DFT results

crystal, space group, system, functional, remark, result
NbAgCo4, F-43m, -, GGA-PBEsol, without LO-TO splitting, maximum zone-center phonon frequency (no LO-TO splitting) 387 1/cm
Ta₃TiC₂, "Pm, #6", -, PET-OMAD-S (machine-learned potential), -, lowest zone-center optical phonon frequency (negative if imaginary) 132.4 1/cm
CoNiCuAl2, P3m1, +4.5% shear strain between [0001] and [1-100], EAM (force field), -, lowest zone-center optical phonon frequency (negative if imaginary) 108.8 1/cm
Cs₂CdSe₂, "Ibam, #72", -, r²SCAN+D3(BJ)-ATM, -, formation enthalpy -1.23 eV atom⁻¹